{"compound": "a-In-Zn-O (cation ratio In:Zn = 1:3)", "system": "O atom (bonded to 2 In and 2 Zn; 2.69 Å from the defect) at interstitial H (charge -1; as a hydroxyl; nearest metals In at 2.3 Å, Zn at 2.4 Å, Zn at 2.6 Å, In at 2.7 Å and Zn at 2.7 Å)", "method": "r²SCAN", "remark": "not checked against measurements; a learned potential made the glass; it may ionize in a larger cell; metals trap two of the electrons, and in HSE06 such forms are almost never as stable as charge +1; without the cell's charged background, about 0.2 eV higher per unit of positive charge; with the core hole its sign may differ", "O 1s binding energy shift in the initial-state approximation, relative to the O mean in the pristine film [eV]": 0.34, "change in the atom's initial-state O 1s binding energy on introducing the defect [eV]": 0.26}
{"compound": "amorphous InGaZnO4", "system": "O atom (bonded to 3 In and 1 Zn; 3.55 Å from the defect) at an O vacancy (charge 0; the missing O was bonded to 1 In, 1 Ga and 1 Zn; nearest metals Zn at 1.6 Å, Ga at 1.9 Å, In at 1.9 Å, Ga at 2.6 Å and Ga at 3.0 Å)", "method": "r²SCAN", "remark": "not checked against measurements; a learned potential made the glass; with the core hole its sign may differ", "O 1s binding energy shift in the initial-state approximation, relative to the O mean in the pristine film [eV]": -0.56, "change in the atom's initial-state O 1s binding energy on introducing the defect [eV]": -0.08}
{"compound": "amorphous Ga2O3", "system": "O atom (bonded to 3 Ga; 2.65 Å from the defect) (the lower in shift of 2 such) at interstitial H (charge -1; as H on metal; nearest metals Ga at 1.6 Å, Ga at 2.8 Å, Ga at 2.9 Å, Ga at 3.0 Å and Ga at 3.2 Å)", "method": "r²SCAN", "remark": "not checked against measurements; a learned potential made the glass; usually not the lowest form at this charge; without the cell's charged background, about 0.2 eV higher per unit of positive charge; with the core hole its sign may differ", "O 1s binding energy shift in the initial-state approximation, relative to the O mean in the pristine film [eV]": -0.22, "change in the atom's initial-state O 1s binding energy on introducing the defect [eV]": -0.21}
{"compound": "amorphous oxide with a metal composition of In:Ga:Zn = 4:2:3", "system": "O atom (bonded to 2 In and 1 Ga; to 2 In, 1 Ga and 1 Zn without the defect; 3.98 Å from the defect) at interstitial H (charge +1; as a hydroxyl; nearest metals Zn at 2.5 Å, In at 2.6 Å, In at 2.9 Å, In at 3.1 Å and Ga at 3.2 Å)", "method": "r²SCAN", "remark": "not checked against measurements; a learned potential made the glass; without the cell's charged background, about 0.2 eV higher per unit of positive charge; with the core hole its sign may differ", "O 1s binding energy shift in the initial-state approximation, relative to the O mean in the pristine film [eV]": 0.18, "change in the atom's initial-state O 1s binding energy on introducing the defect [eV]": -0.01}
{"compound": "amorphous oxide with a metal composition of In:Ga:Zn = 3:1:2", "system": "O atom (bonded to 3 In and 1 Zn; 3.48 Å from the defect) at interstitial H (charge +1; as a hydroxyl; nearest metals Zn at 2.5 Å, In at 2.7 Å, Ga at 2.8 Å, Ga at 3.0 Å and In at 3.1 Å)", "method": "r²SCAN", "remark": "not checked against measurements; a learned potential made the glass; the structure isn't a minimum in HSE06; without the cell's charged background, about 0.2 eV higher per unit of positive charge; with the core hole its sign may differ", "O 1s binding energy shift in the initial-state approximation, relative to the O mean in the pristine film [eV]": 0.23, "change in the atom's initial-state O 1s binding energy on introducing the defect [eV]": 0.12}
{"compound": "amorphous In-Ga-Zn oxide (In:Ga:Zn = 3:1:1)", "system": "O atom (bonded to 3 In; 3.20 Å from the defect) at interstitial H (charge -1; as a hydroxyl; nearest metals Ga at 2.3 Å, In at 2.5 Å, In at 2.5 Å, In at 2.8 Å and Ga at 2.9 Å)", "method": "r²SCAN", "remark": "not checked against measurements; a learned potential made the glass; it may ionize in a larger cell; metals trap two of the electrons, and in HSE06 such forms are almost never as stable as charge +1; includes a lasting rearrangement of the glass; without the cell's charged background, about 0.2 eV higher per unit of positive charge; with the core hole its sign may differ", "O 1s binding energy shift in the initial-state approximation, relative to the O mean in the pristine film [eV]": -0.29, "change in the atom's initial-state O 1s binding energy on introducing the defect [eV]": 0.12}
{"compound": "amorphous In-Ga oxide (In:Ga = 1:5)", "system": "O atom (bonded to 2 Ga; to 3 Ga without the defect; 2.75 Å from the defect) at an O vacancy (charge 0; the missing O was bonded to 2 In and 2 Ga; nearest metals In at 2.0 Å, In at 2.0 Å, Ga at 2.1 Å, Ga at 2.5 Å and Ga at 3.1 Å)", "method": "r²SCAN", "remark": "not checked against measurements; a learned potential made the glass; with the core hole its sign may differ", "O 1s binding energy shift in the initial-state approximation, relative to the O mean in the pristine film [eV]": -0.44, "change in the atom's initial-state O 1s binding energy on introducing the defect [eV]": 0.06}
{"compound": "amorphous oxide with a metal composition of In:Ga:Zn = 5:1:3", "system": "O atom (bonded to 2 In and 2 Zn; 3.97 Å from the defect) at interstitial H (charge -1; as a hydroxyl; nearest metals Zn at 2.4 Å, In at 2.6 Å, Zn at 2.6 Å, In at 2.7 Å and Zn at 2.9 Å)", "method": "r²SCAN", "remark": "not checked against measurements; a learned potential made the glass; it may ionize in a larger cell; metals trap two of the electrons, and in HSE06 such forms are almost never as stable as charge +1; includes a lasting rearrangement of the glass; without the cell's charged background, about 0.2 eV higher per unit of positive charge; with the core hole its sign may differ", "O 1s binding energy shift in the initial-state approximation, relative to the O mean in the pristine film [eV]": -0.09, "change in the atom's initial-state O 1s binding energy on introducing the defect [eV]": -0.35}
{"compound": "amorphous oxide with a metal composition of In:Ga:Zn = 2:3:1", "system": "O atom (bonded to 2 In, 1 Ga and 1 Zn; 2.88 Å from the defect) at interstitial H (charge -1; as a hydroxyl; nearest metals Ga at 2.4 Å, In at 2.6 Å, Ga at 2.6 Å, In at 3.0 Å and Zn at 3.1 Å)", "method": "r²SCAN", "remark": "not checked against measurements; a learned potential made the glass; metals trap two of the electrons, and in HSE06 such forms are almost never as stable as charge +1; without the cell's charged background, about 0.2 eV higher per unit of positive charge; with the core hole its sign may differ", "O 1s binding energy shift in the initial-state approximation, relative to the O mean in the pristine film [eV]": 0.23, "change in the atom's initial-state O 1s binding energy on introducing the defect [eV]": -0.01}
{"compound": "a-In-Ga-O (cation ratio In:Ga = 2:1)", "system": "O atom (bonded to 3 In and 1 Ga; 2.56 Å from the defect) at an O vacancy (charge 0; the missing O was bonded to 4 In; nearest metals In at 1.9 Å, In at 2.1 Å, In at 2.2 Å, In at 2.6 Å and In at 3.6 Å)", "method": "r²SCAN", "remark": "not checked against measurements; a learned potential made the glass; it may ionize in a larger cell; with the core hole its sign may differ", "O 1s binding energy shift in the initial-state approximation, relative to the O mean in the pristine film [eV]": 0.33, "change in the atom's initial-state O 1s binding energy on introducing the defect [eV]": 0.34}
{"compound": "amorphous oxide with a metal composition of In:Ga:Zn = 1:3:2", "system": "O atom (bonded to 1 In and 2 Ga; 3.36 Å from the defect) at an O vacancy holding one H (charge +1; as H on metal; the missing O was bonded to 2 Ga and 1 Zn; nearest metals Ga at 1.9 Å, Zn at 1.9 Å, Ga at 2.4 Å, Ga at 3.7 Å and Zn at 3.9 Å)", "method": "r²SCAN", "remark": "not checked against measurements; a learned potential made the glass; without the cell's charged background, about 0.2 eV higher per unit of positive charge; with the core hole its sign may differ", "O 1s binding energy shift in the initial-state approximation, relative to the O mean in the pristine film [eV]": 0.52, "change in the atom's initial-state O 1s binding energy on introducing the defect [eV]": 0.56}
{"compound": "amorphous In-Ga-Zn oxide (In:Ga:Zn = 5:1:6)", "system": "O atom (neighbours Zn at 1.97 Å (which has 5 O), In at 2.04 Å (6 O), In at 2.15 Å (5 O), Zn at 2.41 Å (5 O)), defect-free, quenched sample 4", "method": "r²SCAN", "remark": "not checked against measurements; a learned potential made the glass", "O 1s binding energy shift in the initial-state approximation, relative to the O mean in the pristine film [eV]": 0.03}